DFT results

crystal, symmetry, case, theory, remark, result
bare Mo(110), -, "reaction C6H17N2Si* + H2O → SiMe2(NMe2)2 + OH* at a full inhibitor layer of bis(dimethylamino)dimethylsilane (bound by SiMe2(NMe2)2 → SiC6H17N2* + ½ H2; 2.0 per nm²), 1.54 nm² cell", r2SCAN+rVV10, this method missed its lab check on layers' densities and losses; includes a rearrangement of the surface, activation barrier (from the adsorbed state) 0.65 eV
amorphous InGaZnO₄ cooled from the melt at 3 K/ps, -, "Zn atom (neighbours O at 1.95, 2.00 and 2.05 Å; H at 1.75 Å; nearest metal Ga at 2.94 Å; 1.75 Å from the defect) at an O vacancy holding one H (charge +1; as H on metal; the missing O was bonded to 3 In and 1 Zn; nearest metals Zn at 2.0 Å, In at 2.0 Å, In at 2.7 Å, In at 3.1 Å and Ga at 3.3 Å)", r2SCAN, such values missed their lab check; a learned potential made the glass, quadrupole coupling C_Q of ⁶⁷Zn 23.1 MHz; field-gradient asymmetry η 0.58
zircon-type HfSiO₄, -, "vacancy-vacancy pair (V_Hf–V_O), charge -3, spin 1/2, about Cs symmetry, nucleus: Hf with 8 O at 2.11 to 2.26 Å, 3.65 Å from the atom with the most spin", HSE06, the isotropic part lacks core polarization, isotropic ¹⁷⁷Hf hyperfine coupling a 31.3 MHz; axial ¹⁷⁷Hf hyperfine coupling b (A∥ = a + 2b) 2.23 MHz
C, Fd-3m, "interstitial C, in its lowest form at each charge", r2SCAN, the spin is unsure, "relaxation volume (charge 0) 10.8 Å³; slope of the formation energy with tensile biaxial strain in the (001) plane (charge 0, minimum over orientations) -722 meV/%; slope of the formation energy with tensile biaxial strain in the (001) plane (charge 0, maximum over orientations) -191 meV/%; slope of the formation energy with tensile strain under uniaxial stress along [110] (charge 0, minimum over orientations) -356 meV/%; slope of the formation energy with tensile strain under uniaxial stress along [110] (charge 0, maximum over orientations) -94 meV/%"
BaPd₂P₄, "I4/mmm, No. 139", r2SCAN-relaxed structure, HSE06 + Boltzmann transport with a constant mean free path, the same calculation in r2SCAN missed its lab check, ordinary weak-field Hall coefficient at 295 K (negative if electron-like) (field along a) 14.7 ×10⁻¹⁰ m³/C; ordinary weak-field Hall coefficient at 295 K (negative if electron-like) (field along c) 34.5 ×10⁻¹⁰ m³/C; ordinary weak-field Hall coefficient at 295 K (negative if electron-like) (averaged over directions) 21.3 ×10⁻¹⁰ m³/C
TiAl₃, "I4/mmm, No. 139", "Zr on the Al site (Zr_Al), lowest-energy inequivalent site", RPBE on r2SCAN geometries, not checked against measurements, solution energy (against bulk Zr and bulk Al) 0.46 eV
free-standing monolayer 1H-MoTe2 with one Te vacancy in the upper face, -, in a periodic sheet of 62 atoms, r2SCAN+rVV10, -, highest filled level relative to the vacuum (upper face) -5.10 eV; lowest empty level relative to the vacuum (upper face) -4.12 eV
reaction CoCl* → Co* + Cl* on Si-terminated CoSi2(111) precovered with 16.1 Si per nm², -, surface cell area 1.12 nm², r2SCAN+rVV10//rev-vdW-DF2, this method puts whole depositions too far uphill, reaction energy (each species adsorbed separately) 0.03 eV
Mo on the Si sublattice at the (011) twin in C54 TiSi₂, -, "3.53 solute atoms nm⁻², cell setting with a shortest and c longest", r2SCAN, -, "shortest Mo-Si distance 2.46 Å; shortest Mo-Ti distance 2.55 Å; Bader charge of the Mo solute -0.19 e; expansion normal to the boundary, relative to the clean one 0.14 Å"
the gas-phase reaction Ni(CO)3(PMe3) → Ni(CO)2(PMe3) + CO, -, -, a collision-limit estimate on CCSD(T)//PBE0-D3(BJ), not checked against measurements; the program warned about an electronic state, log10 of an upper bound on the high-pressure rate constant in s⁻¹ (200 °C) 3.8; log10 of an upper bound on the high-pressure rate constant in s⁻¹ (300 °C) 6.4; log10 of an upper bound on the high-pressure rate constant in s⁻¹ (400 °C) 8.3
α-cristobalite SiO₂(101) with 4.9 single Si-OH groups per nm², -, "reaction O-Sn(NMe2)3* + NH3 → O-Sn(NH2)(NMe2)2* + HNMe2 (co-reactant's ligand exchange; following O-H* + Sn(NMe2)4 → O-Sn(NMe2)3* + HNMe2; the grafted Sn is bonded to one O of the surface), 1.63 nm² surface cell", ωB97M-V//r2SCAN+rVV10 with a CCSD(T) cluster correction, r2SCAN+rVV10 missed its lab check on barriers, "activation barrier (from the adsorbed state) 0.54 eV; transition-state energy (relative to the separated reactants) -0.15 eV; reverse barrier (from the adsorbed products) 0.67 eV; overall barrier (largest rise from any state to a later one, desorption included) 0.87 eV"
diamond cubic Si, "Fd-3m, No. 227", "Ge-vacancy pair (Ge_Si–V_Si), charge +1, spin 1/2, about Cs symmetry, nucleus: Ge with 3 Si at 2.40 to 2.44 Å, part of the defect, 3.78 Å from the atom with the most spin", PBEsol on HSE06 geometries, sensitive to the k-mesh; the isotropic part lacks core polarization, isotropic ⁷³Ge hyperfine coupling a -46.1 MHz; axial ⁷³Ge hyperfine coupling b (A∥ = a + 2b) -3.42 MHz